Simulation summary

gamma-titanium monoaluminide (-3% uniaxial strain along [001]) was studied in optB88-vdW, where its average volume per atom equals 16.2 Å³/atom.
Within DFT-r2SCAN, Ca2PdNiZn in Imm2, orthorhombic (at 5 GPa) is found to have a density of states within about 0.2 eV of the Fermi energy of 0.439 states/eV per atom.
Within mBEEF, AuCu2VSe4 in P-42m, tetragonal is found to have an average electron effective mass of 1.53 m₀.
Zr2HfNbSe8 in C2/m, monoclinic was studied in rVV10, where its average volume per atom equals 25.0 Å³/atom.
Within PET-OMat-S (machine-learned potential), Li6OTe2 in P-3m1, trigonal is found to have an average volume per atom of 16.5 Å³/atom.
LaCo2Ga2B in P4/mmm, tetragonal (+3.38% shear strain between [100] and [001]) was studied in PBEsol+SOC, where its theoretical VBM–CBM gap equals 0.00 eV.
Within WC, SnSi7 in R3m, rhombohedral (-2% biaxial strain in the (0001) plane) is found to have a theoretical VBM–CBM gap of 0.00 eV.
Within r²SCAN+D3(BJ), BSeCl in Amm2 (-1% uniaxial strain along [010]) is found to have a lowest Γ-point phonon frequency excluding acoustic modes (imaginary reported as negative) of 71.21 cm-1.
chalcopyrite zinc tin antimonide (-3% uniaxial strain along [110]) was studied in SOGGA, where its average volume per atom equals 30.3 Å³/atom.
AlB5P5As in Pm, monoclinic was studied in DFT-PBEsol, where its lowest Γ-point phonon frequency excluding acoustic modes (imaginary reported as negative) equals 48.70 cm-1.
Within vdW-DF2, YAgS2 in P2/m is found to have a heat of formation of -1.56 eV atom⁻¹.
TaPt5 in Cmmm, orthorhombic (at 8 GPa) was studied in DFT-PBEsol, where its density of states within about 0.2 eV of the Fermi energy equals 0.716 states/eV per atom.
Within PET-OMat-S (machine-learned potential), Co2MnIn in Fm-3m, cubic is found to have an average volume per atom of 13.3 Å³/atom.
Within PET-OMat-S (machine-learned potential), LiVTe2 in P63/mmc, hexagonal (remark: without LO-TO splitting) is found to have a maximum zone-center phonon frequency (no LO-TO splitting) of 282 cm-1.
HfZr3V4Ge4 in I4mm, tetragonal was studied in HISS, where its theoretical VBM–CBM gap equals 0.00 eV.
NaLiCdO2 in P3m1, trigonal was studied in vdW-DF-cx, where its theoretical min. direct gap equals 0.978 eV.
Within DFT-r2SCAN, Ru2CuNi in Pmm2 is found to have an average volume per atom of 12.4 Å³/atom.
BeZn3Te4 in P-43m, cubic (-0.75% biaxial strain in the (111) plane) was studied in WC, where its theoretical min. direct gap equals 1.670 eV.
VCrIr3Ni3 in P-6m2 was studied in DFT-r2SCAN, where its average volume per atom equals 12.6 Å³/atom.
Within BEEF-vdW, HgSnAsSb in R3m, rhombohedral is found to have a heat of formation of 0.09 eV atom⁻¹.
WMo3SSe7 in P3m1, trigonal (at 1.5 GPa) was studied in r²SCAN+D3(BJ), where its average volume per atom equals 19.5 Å³/atom.
Within DFT-r2SCAN, Hf3AgAu2Zn6 in Immm, orthorhombic is found to have a heat of formation of -0.16 eV atom⁻¹.
MgLu2Zn in Fm-3m, cubic was studied in DFT-HSE06, where its heat of formation equals -0.19 eV atom⁻¹.
Within DFT-r2SCAN, Hf2SiN4 in P-3m1 is found to have a ρ_calc of 7.815 g/cc, a mean nearest-neighbour distance of 1.878 Å, a unit-cell edge length a of 3.523 Å, a c-axis length of 8.720 Å and an avg. NN distance at the Si site (2 neighbors) of 1.597 Å.